First-principles data

With rev-vdW-DF2, we obtain for the reaction Ru(dmbd)(CO)3* → Ru(dmbd)(CO)2* + CO* on Ru(0001) precovered with 0.6 dmbd per nm² (1.59 nm² cell, dmbd: 2,3-dimethylbutadiene) (remark: this method missed its lab check on clean surfaces' barriers) a transition-state energy referenced to the vapour-phase reactant of -3.56 eV and a ΔΔE_TS (covered − clean, each vs. gas phase) of 0.01 eV.
Calculations on the decomposition of surface-bound NH3 to surface-bound NH2 and H on Mo(110) with 1.8 coadsorbed CH2CHCH2 per nm² (in-plane cell area 1.12 nm²) with rev-vdW-DF2 (remark: this method missed its lab check on clean surfaces' barriers; any barrier to entering the layer is left out) yield a transition-state energy referenced to the vapour-phase reactant of -0.30 eV.